Computed values

* Mo on Ti's site in amorphous TiB2, mean over sites: RPBE on r²SCAN geometries (remark: not checked against measurements; a learned potential made the glass) substitution energy (against bulk Mo and bulk Ti) 0.92 eV
* I in place of one Ir atom 1.8 Å below the Ir(100) surface, I relaxes off the site: r²SCAN+rVV10 on rescaled rev-vdW-DF2 geometries (remark: the same calculation in rev-vdW-DF2 missed its lab check on pure metals; the real surface reconstructs, unlike this one; metastable, as the impurity lies over 1 eV lower away from the site) substitution energy (I taken from gaseous HI minus ½ H2, Ir returned to solid Ir) 3.83 eV, segregation energy (from the like site 3.8 Å deep, negative if this site is favored) -1.04 eV
* S substituting for one Rh atom in the first layer of the Rh(110) surface: RPBE on rescaled rev-vdW-DF2 geometries (remark: the same calculation in rev-vdW-DF2 missed its lab check on pure metals) substitution energy (S taken from gaseous H2S minus H2, Rh returned to solid Rh) -1.02 eV, segregation energy (from the like site 5.2 Å deep, negative if this site is favored) -2.35 eV
* Ir on Ni's site in amorphous Ni50Zr50, mean over sites: DFT (r2SCAN) (remark: not checked against measurements; a learned potential made the glass; only 2 sites gave a value) substitution energy (against bulk Ir and bulk Ni) -1.14 eV
* Ni substituting for one Pd atom in the first layer of the Pd(100) surface: rev-vdW-DF2 (remark: this method missed its lab check on pure metals; magnetic, but relaxed without spin) substitution energy (Ni taken from ferromagnetic solid Ni, Pd returned to solid Pd) 0.33 eV
* Al/Co-terminated CoAl(110) with one Co atom 0.2 Å below the surface replaced by Sb, Sb moves off-site on relaxation: BEEF-vdW on rescaled rev-vdW-DF2 geometries (remark: the same calculation in rev-vdW-DF2 missed its lab check on pure metals) substitution energy (Sb taken from gaseous SbH3 minus 3/2 H2, Co returned to ferromagnetic solid Co) -1.42 eV, segregation energy (from the like site 4.1 Å deep, negative if this site is favored) -4.59 eV
* S_Al in Al(111) (site depth 4.7 Å): r²SCAN+rVV10 on rescaled rev-vdW-DF2 geometries (remark: the same calculation in rev-vdW-DF2 missed its lab check on pure metals) substitution energy (S taken from gaseous H2S minus H2, Al returned to solid Al) 0.72 eV
* hafnium incorporated at one Si lattice site 1.5 Å beneath the IrSi(011) surface (Si-terminated), indexed with b < a < c: RPBE on rescaled rev-vdW-DF2 geometries (remark: the same calculation in rev-vdW-DF2 missed its lab check on pure metals; a whole plane shifted sideways, so it may depend on the slab's size) substitution energy (Hf taken from solid Hf, Si returned to solid Si) 0.50 eV
* substitutional Sn at a top-layer Si site of the Si-terminated Mo<sub>3</sub>Si(110) surface: rev-vdW-DF2 (remark: this method missed its lab check on pure metals) substitution energy (Sn taken from solid α-Sn, Si returned to solid Si) 0.11 eV, segregation energy (from the like site 3.2 Å deep, negative if this site is favored) -1.58 eV
* Zn in place of one Si atom in the top plane of the Si-terminated TaSi2(10-12) surface: rev-vdW-DF2 (remark: this method missed its lab check on pure metals) substitution energy (Zn taken from solid Zn, Si returned to solid Si) 1.06 eV, segregation energy (from the like site 4.2 Å deep, negative if this site is favored) 0.04 eV
* Ni substituting for one Ru atom in the first layer of the Ru(0001) surface: r²SCAN+rVV10 on rescaled rev-vdW-DF2 geometries (remark: the same calculation in rev-vdW-DF2 missed its lab check on pure metals) substitution energy (Ni taken from ferromagnetic solid Ni, Ru returned to solid Ru) 0.08 eV, segregation energy (from the like site 4.2 Å deep, negative if this site is favored) -0.33 eV
* Sn substituting for one Ti atom at a depth of 4.0 Å in Al-terminated Al<sub>3</sub>Ti(110), Sn moves off-site on relaxation: BEEF-vdW on rescaled rev-vdW-DF2 geometries (remark: the same calculation in rev-vdW-DF2 missed its lab check on pure metals) substitution energy (Sn taken from solid α-Sn, Ti returned to solid Ti) 2.48 eV
* Zn-substituted tetragonal MoSi<sub>2</sub>(112) (Si-terminated, one Si → Zn, site depth 4.4 Å): r²SCAN+rVV10 on rescaled rev-vdW-DF2 geometries (remark: the same calculation in rev-vdW-DF2 missed its lab check on pure metals) substitution energy (Zn taken from solid Zn, Si returned to solid Si) 1.18 eV
* Al/Ir-terminated IrAl(110) with one Al atom 4.4 Å below the surface replaced by Cu: rev-vdW-DF2 (remark: this method missed its lab check on pure metals) substitution energy (Cu taken from solid Cu, Al returned to solid Al) 2.03 eV
* RuSi(110) (CsCl prototype, Ru/Si termination) with W on one Si site 4.2 Å deep: BEEF-vdW on rescaled rev-vdW-DF2 geometries (remark: the same calculation in rev-vdW-DF2 missed its lab check on pure metals) substitution energy (W taken from solid W, Si returned to solid Si) 2.14 eV
* substitutional W on the Nb site in amorphous Ni<sub>60</sub>Nb<sub>40</sub>, mean value over the sites sampled: RPBE on r²SCAN geometries (remark: not checked against measurements; a learned potential made the glass; only 2 sites gave a value) substitution energy (against bulk W and bulk Nb) 0.63 eV
* substitutional La on the Ta site in amorphous Ta<sub>4</sub>N<sub>5</sub>, mean value over the sites sampled: RPBE on r²SCAN geometries (remark: not checked against measurements; a learned potential made the glass) substitution energy (against bulk La and bulk Ta) 0.08 eV
* Mo substituting for one Co atom at a depth of 0.7 Å in Si-terminated CoSi<sub>2</sub>(111): BEEF-vdW on rescaled rev-vdW-DF2 geometries (remark: the same calculation in rev-vdW-DF2 missed its lab check on pure metals; the thin clean slab is slightly more stable with its upper planes slid) substitution energy (Mo taken from solid Mo, Co returned to ferromagnetic solid Co) 1.43 eV
* Al/Sc-terminated Al<sub>3</sub>Sc(111) with one Sc atom 0.2 Å below the surface replaced by Si: rev-vdW-DF2 (remark: this method missed its lab check on pure metals) substitution energy (Si taken from solid Si, Sc returned to solid Sc) 2.29 eV, segregation energy (from the like site 4.9 Å deep, negative if this site is favored) -0.82 eV
* single Sb_Mo defect on a site 0.7 Å under the stepped (321) surface of Mo: r²SCAN+rVV10 on rescaled rev-vdW-DF2 geometries (remark: the same calculation in rev-vdW-DF2 missed its lab check on pure metals) substitution energy (Sb taken from gaseous SbH3 minus 3/2 H2, Mo returned to solid Mo) -3.15 eV, segregation energy (from the like site 4.0 Å deep, negative if this site is favored) -2.55 eV
* I substituting for one Ru atom at a depth of 1.3 Å in Al-terminated RuAl(100): RPBE on rescaled rev-vdW-DF2 geometries (remark: the same calculation in rev-vdW-DF2 missed its lab check on pure metals; metastable, as the impurity lies over 1 eV lower away from the site) substitution energy (I taken from gaseous HI minus ½ H2, Ru returned to solid Ru) 5.27 eV, segregation energy (from the like site 4.3 Å deep, negative if this site is favored) 0.90 eV
* Ni substituting for one Nb atom at a depth of 3.3 Å in Si-terminated NbSi<sub>2</sub>(10-12): r²SCAN+rVV10 on rescaled rev-vdW-DF2 geometries (remark: the same calculation in rev-vdW-DF2 missed its lab check on pure metals) substitution energy (Ni taken from ferromagnetic solid Ni, Nb returned to solid Nb) 2.01 eV, segregation energy (from the like site 4.1 Å deep, negative if this site is favored) -0.65 eV
* O in place of one Si atom 0.3 Å below the Si-terminated C49-TiSi2(021) surface, axes a < c < b, O relaxes off the site: rev-vdW-DF2 (remark: this method missed its lab check on pure metals; the real surface would probably be partly covered by its own adatoms) substitution energy (O taken from gaseous H2O minus H2, Si returned to solid Si) -0.82 eV, segregation energy (from the like site 5.1 Å deep, negative if this site is favored) -2.77 eV
* O in place of one Si atom 3.1 Å below the Si-terminated PtSi(011) surface, axes b < a < c, O relaxes off the site: BEEF-vdW on rescaled rev-vdW-DF2 geometries (remark: the same calculation in rev-vdW-DF2 missed its lab check on pure metals; a whole plane shifted sideways, so it may depend on the slab's size) substitution energy (O taken from gaseous H2O minus H2, Si returned to solid Si) 2.07 eV, segregation energy (from the like site 5.1 Å deep, negative if this site is favored) -0.65 eV
* Ti in place of one Cu atom 3.6 Å below the Cu(100) surface: r²SCAN+rVV10 on rescaled rev-vdW-DF2 geometries (remark: the same calculation in rev-vdW-DF2 missed its lab check on pure metals) substitution energy (Ti taken from solid Ti, Cu returned to solid Cu) 0.26 eV, segregation energy (from the like site 5.4 Å deep, negative if this site is favored) 0.09 eV
* Ru_Ti in Ti(0001) (site depth 2.2 Å): RPBE on rescaled rev-vdW-DF2 geometries (remark: the same calculation in rev-vdW-DF2 missed its lab check on pure metals; magnetic, but relaxed without spin; run without spin, though it may be magnetic; a whole plane shifted sideways, so it may depend on the slab's size) substitution energy (Ru taken from solid Ru, Ti returned to solid Ti) -0.49 eV, segregation energy (from the like site 4.5 Å deep, negative if this site is favored) -0.05 eV
* substitutional Sn at a top-layer Si site of the Si-terminated NiSi<sub>2</sub>(111) surface: BEEF-vdW on rescaled rev-vdW-DF2 geometries (remark: the same calculation in rev-vdW-DF2 missed its lab check on pure metals) substitution energy (Sn taken from solid α-Sn, Si returned to solid Si) -0.33 eV, segregation energy (from the like site 4.6 Å deep, negative if this site is favored) -1.59 eV
* Ta in place of one Rh atom 4.3 Å below the Al/Rh-terminated RhAl(110) surface: BEEF-vdW on rescaled rev-vdW-DF2 geometries (remark: the same calculation in rev-vdW-DF2 missed its lab check on pure metals) substitution energy (Ta taken from solid Ta, Rh returned to solid Rh) 3.47 eV
* Na on Ta's site in amorphous Ta50C25N25, mean over sites: PBEsol on r²SCAN geometries (remark: not checked against measurements; a learned potential made the glass) substitution energy (against bulk Na and bulk Ta) 2.67 eV
* Ni<sub>2</sub>Si(100) (δ phase, Ni termination) with Sb on one top-plane Ni site, indexed with b < a < c: RPBE on rescaled rev-vdW-DF2 geometries (remark: the same calculation in rev-vdW-DF2 missed its lab check on pure metals; the clean slab may be magnetic) substitution energy (Sb taken from gaseous SbH3 minus 3/2 H2, Ni returned to ferromagnetic solid Ni) -1.36 eV
* As substituting for one Si atom at a depth of 2.1 Å in Sc-terminated ScSi(010), axes c < a < b: r²SCAN+rVV10 on rescaled rev-vdW-DF2 geometries (remark: the same calculation in rev-vdW-DF2 missed its lab check on pure metals) substitution energy (As taken from gaseous AsH3 minus 3/2 H2, Si returned to solid Si) -1.04 eV, segregation energy (from the like site 5.4 Å deep, negative if this site is favored) 0.00 eV
* Ti_W in W(100) (site depth 4.6 Å): RPBE on rescaled rev-vdW-DF2 geometries (remark: the same calculation in rev-vdW-DF2 missed its lab check on pure metals) substitution energy (Ti taken from solid Ti, W returned to solid W) -0.41 eV